compound & space group & functional & result \\
\hline
molybdenum(VI) tetrachloride oxide & P$\bar{1}$, triclinic & r2SCAN+rVV10 & hole mass (at 10° from [1−10]) 4.3 m_e; hole mass (at 9° from [110]) 6.0 m_e; hole mass (at 12° from the normal to the ab plane) 22 m_e \\
C13H10Ag3As2NO5 & P-1 & r2SCAN+rVV10 & hole mass (at 4° from a) 2.4 m_e; hole mass (at 5° from the normal to the ac plane) 9.7 m_e \\
Zn$_{2}$O$_{2}$F$_{4}$ & C2/m, monoclinic & r2SCAN+rVV10 & hole mass (along a) 4.6 m_e; hole mass (along b) 14 m_e \\
C5H14AsF3O2P2 & P-1 & r2SCAN+rVV10 & hole mass (at 5° from c) 1.9 m_e; hole mass (at 8° from the normal to the ac plane) 7.2 m_e; hole mass (at 16° from a) 20 m_e \\
CaGa4O7 & Pmn21 & r²SCAN & hole mass (along c) 2.2 m_e; hole mass (along a) 13 m_e; hole mass (along b) 36 m_e \\
SrAlSnH & P3m1 & r²SCAN & hole mass (in the ab plane) 0.19 m_e; hole mass (along c) 1.1 m_e \\
GdLiSeS & R3m, rhombohedral & r²SCAN & hole mass (in the ab plane) 2.0 m_e; hole mass (along c) 0.52 m_e \\
Ba$_{2}$Se$_{3}$ & C2/m, monoclinic & r2SCAN+rVV10 & hole mass (at 20° from a) 0.78 m_e; hole mass (along b) 0.92 m_e; hole mass (at 20° from the normal to the ab plane) 1.1 m_e \\
ScTlK$_{2}$Br$_{6}$ & R3, rhombohedral & r2SCAN+rVV10 & hole mass (in the ab plane) 1.9 m_e; hole mass (along c) 4.9 m_e \\
Co$_{2}$Ca$_{3}$H$_{12}$ & P$\bar{3}$m1, trigonal & r²SCAN & hole mass (in the ab plane) 43 m_e; hole mass (along c) 49 m_e \\
sodium tetratungstate & C2/m, monoclinic & r²SCAN & hole mass (along b) 1.2 m_e \\
Sr$_{3}$Te$_{2}$Se & Immm, orthorhombic & r2SCAN+rVV10 & hole mass (along a) 0.32 m_e; hole mass (along c) 0.76 m_e; hole mass (along b) 1.1 m_e \\